DFT results

We ran r2SCAN on a Zn atom (neighbours O at 1.99, 2.01 and 2.03 Å; H at 1.66 Å; nearest metal Zn at 2.77 Å; 1.66 Å from the defect) at an O vacancy with one H 4.1 Å away (charge -1; as H on metal; the missing O was bonded to 2 In and 2 Zn; the metals nearest to the vacant site are Zn at 1.6 Å, In at 1.8 Å, In at 2.5 Å, In at 3.1 Å and Zn at 3.3 Å) in amorphous oxide of In and Zn in the atomic ratio 1:1 (remark: not checked against measurements; a learned potential made the glass; metals trap two of the electrons, and in HSE06 such forms are almost never as stable as charge +1; without the cell's charged background, about 0.2 eV higher per unit of positive charge; with the core hole its sign may differ) and found that its initial-state Zn 1s binding energy relative to the average for zinc in the defect-free film is 0.71 eV and its Zn 1s BE shift (initial state only, same atom, defective minus pristine) is 0.31 eV.
When a Zn atom (with a share of the trapped electrons; neighbours O at 2.10, 2.12 and 2.14 Å; nearest metal Ga at 2.43 Å; 4.0 Å from the defect) at interstitial H (charge -1; as a hydroxyl; nearest metals Ga at 2.4 Å, Zn at 2.7 Å, Ga at 2.8 Å, Ga at 3.0 Å and Ga at 3.0 Å) in amorphous oxide of Ga and Zn in the atomic ratio 2:1 is calculated with r2SCAN (remark: not checked against measurements; a learned potential made the glass; metals trap two of the electrons; without the cell's charged background, about 0.2 eV higher per unit of positive charge; with the core hole its sign may differ), the initial-state Zn 1s binding energy relative to the average for zinc in the defect-free film is 0.65 eV and the Zn 1s BE shift (initial state only, same atom, defective minus pristine) is 0.50 eV.
We ran r2SCAN on a Zn atom (bonded to 4 O; 2.78 Å from the defect) at an O vacancy holding one H (charge +1; as H on metal; the missing O was bonded to 3 In and 1 Zn; nearest metals In at 2.0 Å, Zn at 2.3 Å, In at 2.4 Å, In at 2.5 Å and Zn at 2.8 Å) in amorphous oxide with a metal composition of In:Ga:Zn = 2:1:3 (remark: not checked against measurements; a learned potential made the glass; without the cell's charged background, about 0.2 eV higher per unit of positive charge; with the core hole its sign may differ) and found that its initial-state Zn 1s binding energy relative to the average for zinc in the defect-free film is -0.15 eV and its Zn 1s BE shift (initial state only, same atom, defective minus pristine) is 0.04 eV.
When a Zn atom (bonded to 5 O; 3.35 Å from the defect) at an O vacancy with one H 2.2 Å away (charge -1; as H on metal; the missing O was bonded to 2 In and 1 Ga; the metals nearest to the vacant site are In at 1.4 Å, In at 1.9 Å, Ga at 2.9 Å, Zn at 3.0 Å and Ga at 3.1 Å) in amorphous InGaZnO4 of low density (5.53 g/cm³) is calculated with r2SCAN (remark: not checked against measurements; a learned potential made the glass; it may ionize in a larger cell; metals trap two of the electrons, and in HSE06 such forms are almost never as stable as charge +1; without the cell's charged background, about 0.2 eV higher per unit of positive charge; with the core hole its sign may differ), the initial-state Zn 1s binding energy relative to the average for zinc in the defect-free film is -0.31 eV and the Zn 1s BE shift (initial state only, same atom, defective minus pristine) is -0.25 eV.
We ran r2SCAN on a Zn atom (bonded to 4 O; 3.06 Å from the defect) at interstitial H (charge +1; as a hydroxyl; nearest metals Ga at 2.4 Å, Zn at 2.5 Å, Ga at 2.6 Å, Zn at 3.1 Å and Zn at 3.1 Å) in amorphous oxide of Ga and Zn in the atomic ratio 1:1 (remark: not checked against measurements; a learned potential made the glass; includes a lasting rearrangement of the glass; without the cell's charged background, about 0.2 eV higher per unit of positive charge; with the core hole its sign may differ) and found that its initial-state Zn 1s binding energy relative to the average for zinc in the defect-free film is 0.67 eV and its Zn 1s BE shift (initial state only, same atom, defective minus pristine) is 0.24 eV.
We ran r2SCAN on a Zn atom (bonded to 5 O; 3.46 Å from the defect) at interstitial H (charge -1; as H on metal; nearest metals Ga at 1.6 Å, Zn at 2.3 Å, Zn at 2.4 Å, Ga at 2.7 Å and Zn at 3.1 Å) in amorphous oxide with a metal composition of In:Ga:Zn = 1:3:2 (remark: not checked against measurements; a learned potential made the glass; usually not the lowest form at this charge; without the cell's charged background, about 0.2 eV higher per unit of positive charge; with the core hole its sign may differ) and found that its initial-state Zn 1s binding energy relative to the average for zinc in the defect-free film is 0.20 eV and its Zn 1s BE shift (initial state only, same atom, defective minus pristine) is -0.11 eV.
We ran r2SCAN on a Zn atom (neighbours O at 1.91, 1.96, 1.98 and 1.99 Å; nearest metal Zn at 2.71 Å; 2.54 Å from the defect) at interstitial H (charge +1; as a hydroxyl; nearest metals Zn at 2.5 Å, Zn at 2.5 Å, Zn at 2.6 Å, Ga at 3.1 Å and In at 3.6 Å) in amorphous oxide with a metal composition of In:Ga:Zn = 1:3:6 (remark: not checked against measurements; a learned potential made the glass; includes a lasting rearrangement of the glass; without the cell's charged background, about 0.2 eV higher per unit of positive charge; with the core hole its sign may differ) and found that its initial-state Zn 1s binding energy relative to the average for zinc in the defect-free film is 0.56 eV and its Zn 1s BE shift (initial state only, same atom, defective minus pristine) is 0.47 eV.
We ran r2SCAN on a Zn atom (bonded to 4 O; 2.99 Å from the defect) at an O vacancy holding one H (charge +1; as H on metal; the missing O was bonded to 2 In and 1 Ga; nearest metals Ga at 1.9 Å, In at 2.3 Å, In at 2.3 Å, Zn at 3.0 Å and In at 3.7 Å) in amorphous In-Ga-Zn oxide (In:Ga:Zn = 1:2:1) (remark: not checked against measurements; a learned potential made the glass; without the cell's charged background, about 0.2 eV higher per unit of positive charge; with the core hole its sign may differ) and found that its initial-state Zn 1s binding energy relative to the average for zinc in the defect-free film is 0.03 eV and its Zn 1s BE shift (initial state only, same atom, defective minus pristine) is 0.10 eV.
We ran r2SCAN on a Zn atom (bonded to 3 O; to 4 O without the defect; 3.52 Å from the defect) at an O vacancy (charge +2; the missing O was bonded to 2 In and 1 Ga; nearest metals Ga at 1.8 Å, In at 2.0 Å, In at 2.5 Å, In at 3.4 Å and Zn at 3.5 Å) in amorphous oxide with a metal composition of In:Ga:Zn = 3:1:1 (remark: not checked against measurements; a learned potential made the glass; includes a lasting rearrangement of the glass; without the cell's charged background, about 0.2 eV higher per unit of positive charge; with the core hole its sign may differ) and found that its initial-state Zn 1s binding energy relative to the average for zinc in the defect-free film is 0.65 eV and its Zn 1s BE shift (initial state only, same atom, defective minus pristine) is 0.32 eV.
We ran r2SCAN on a Zn atom (bonded to 5 O; 3.90 Å from the defect) at an O vacancy (charge 0; the missing O was bonded to 2 In and 2 Zn; nearest metals In at 1.6 Å, In at 1.9 Å, Zn at 2.3 Å, Zn at 2.7 Å and Zn at 2.9 Å) in amorphous In-Ga-Zn oxide (In:Ga:Zn = 5:1:6) (remark: not checked against measurements; a learned potential made the glass; with the core hole its sign may differ) and found that its initial-state Zn 1s binding energy relative to the average for zinc in the defect-free film is -0.60 eV and its Zn 1s BE shift (initial state only, same atom, defective minus pristine) is 0.09 eV.
We ran r2SCAN on a Zn atom (neighbours O at 2.03, 2.04, 2.21 and 2.40 Å; H at 1.58 Å; nearest metal Zn at 2.68 Å; 1.58 Å from the defect) at two interstitial H from a split H2 (charge 0; as one H on metal and a hydroxyl; the metals nearest to either H are Zn at 1.6 Å, In at 2.7 Å, In at 2.8 Å, Zn at 2.8 Å and In at 3.1 Å) in amorphous oxide with a metal composition of In:Ga:Zn = 2:1:2 (remark: not checked against measurements; a learned potential made the glass; with the core hole its sign may differ) and found that its initial-state Zn 1s binding energy relative to the average for zinc in the defect-free film is 0.50 eV and its Zn 1s BE shift (initial state only, same atom, defective minus pristine) is -0.02 eV.
We ran r2SCAN on a Zn atom (bonded to 4 O; 2.59 Å from the defect) at interstitial H (charge +1; as a hydroxyl; nearest metals Zn at 2.4 Å, Ga at 2.5 Å, Zn at 2.6 Å, Zn at 2.6 Å and Zn at 2.8 Å) in amorphous oxide of Ga and Zn in the atomic ratio 1:5 (remark: not checked against measurements; a learned potential made the glass; includes a lasting rearrangement of the glass; without the cell's charged background, about 0.2 eV higher per unit of positive charge; with the core hole its sign may differ) and found that its initial-state Zn 1s binding energy relative to the average for zinc in the defect-free film is 0.18 eV and its Zn 1s BE shift (initial state only, same atom, defective minus pristine) is 0.30 eV.
We ran r2SCAN on a Zn atom (bonded to 4 O; 3.71 Å from the defect) at an O vacancy (charge +2; the missing O was bonded to 1 In and 3 Zn; nearest metals Zn at 2.2 Å, In at 2.3 Å, Zn at 2.3 Å, Zn at 2.5 Å and Zn at 3.3 Å) in amorphous oxide of In and Zn in the atomic ratio 1:5 (remark: not checked against measurements; a learned potential made the glass; without the cell's charged background, about 0.2 eV higher per unit of positive charge; with the core hole its sign may differ) and found that its initial-state Zn 1s binding energy relative to the average for zinc in the defect-free film is -0.34 eV and its Zn 1s BE shift (initial state only, same atom, defective minus pristine) is 0.24 eV.
When a Zn atom (neighbours O at 1.93, 2.06, 2.08 and 2.10 Å; H at 1.68 Å; nearest metal Ga at 2.96 Å; 1.68 Å from the defect) at an O vacancy holding one H (charge -1; as H on metal; the missing O was bonded to 2 Ga and 1 Zn; nearest metals Ga at 1.5 Å, Ga at 1.5 Å, Zn at 2.1 Å, Zn at 3.5 Å and Zn at 3.6 Å) in amorphous oxide with a metal composition of In:Ga:Zn = 1:4:1 is calculated with r2SCAN (remark: not checked against measurements; a learned potential made the glass; metals trap two of the electrons, and in HSE06 such forms are almost never as stable as charge +1; without the cell's charged background, about 0.2 eV higher per unit of positive charge; with the core hole its sign may differ), the initial-state Zn 1s binding energy relative to the average for zinc in the defect-free film is -0.30 eV and the Zn 1s BE shift (initial state only, same atom, defective minus pristine) is 0.24 eV.
We ran r2SCAN on a Zn atom (bonded to 4 O; 3.52 Å from the defect) at an O vacancy holding two H (charge +2; as one H on metal and a hydroxyl; the missing O was bonded to 1 In, 1 Ga and 2 Zn; nearest metals Zn at 2.0 Å, Zn at 2.0 Å, In at 2.2 Å, Ga at 2.4 Å and Zn at 3.4 Å) in amorphous oxide with a metal composition of In:Ga:Zn = 1:1:2 (remark: not checked against measurements; a learned potential made the glass; without the cell's charged background, about 0.2 eV higher per unit of positive charge; with the core hole its sign may differ) and found that its initial-state Zn 1s binding energy relative to the average for zinc in the defect-free film is -0.33 eV and its Zn 1s BE shift (initial state only, same atom, defective minus pristine) is -0.01 eV.
When a Zn atom (bonded to 4 O; 3.93 Å from the defect) at interstitial H (charge +1; as a hydroxyl; nearest metals Zn at 2.4 Å, Zn at 2.5 Å, Zn at 2.6 Å, In at 2.7 Å and Zn at 3.0 Å) in amorphous In-Zn oxide (In:Zn = 1:2) is calculated with r2SCAN (remark: not checked against measurements; a learned potential made the glass; without the cell's charged background, about 0.2 eV higher per unit of positive charge; with the core hole its sign may differ), the initial-state Zn 1s binding energy relative to the average for zinc in the defect-free film is -0.09 eV and the Zn 1s BE shift (initial state only, same atom, defective minus pristine) is 0.10 eV.
We ran r2SCAN on a Zn atom (neighbours O at 1.90, 2.07 and 2.08 Å; H at 1.57 Å; nearest metal In at 3.07 Å; 1.57 Å from the defect) at an O vacancy holding one H (charge -1; as H on metal; the missing O was bonded to 3 In and 1 Zn; nearest metals In at 2.0 Å, In at 2.0 Å, Zn at 2.3 Å, In at 2.7 Å and Zn at 3.2 Å) in amorphous In-Ga-Zn oxide (In:Ga:Zn = 4:2:3) (remark: not checked against measurements; a learned potential made the glass; it may ionize in a larger cell; metals trap two of the electrons, and in HSE06 such forms are almost never as stable as charge +1; without the cell's charged background, about 0.2 eV higher per unit of positive charge; with the core hole its sign may differ) and found that its initial-state Zn 1s binding energy relative to the average for zinc in the defect-free film is 0.37 eV and its Zn 1s BE shift (initial state only, same atom, defective minus pristine) is 0.48 eV.
We ran r2SCAN on a Zn atom (bonded to 4 O; 3.42 Å from the defect) at an O vacancy (charge 0; the missing O was bonded to 2 In and 1 Zn; nearest metals In at 2.0 Å, In at 2.1 Å, Zn at 2.6 Å, Zn at 2.8 Å and Zn at 3.4 Å) in amorphous oxide of In and Zn in the atomic ratio 1:3 (remark: not checked against measurements; a learned potential made the glass; it may ionize in a larger cell; with the core hole its sign may differ) and found that its initial-state Zn 1s binding energy relative to the average for zinc in the defect-free film is -0.06 eV and its Zn 1s BE shift (initial state only, same atom, defective minus pristine) is 0.01 eV.
We ran r2SCAN on a Zn atom (bonded to 4 O; 2.72 Å from the defect) at an O vacancy (charge +2; the missing O was bonded to 2 Ga and 2 Zn; nearest metals Zn at 2.1 Å, Ga at 2.5 Å, Ga at 2.6 Å, Ga at 2.6 Å and Zn at 2.7 Å) in amorphous Ga-Zn oxide (Ga:Zn = 1:2) (remark: not checked against measurements; a learned potential made the glass; without the cell's charged background, about 0.2 eV higher per unit of positive charge; with the core hole its sign may differ) and found that its initial-state Zn 1s binding energy relative to the average for zinc in the defect-free film is 0.00 eV and its Zn 1s BE shift (initial state only, same atom, defective minus pristine) is 0.14 eV.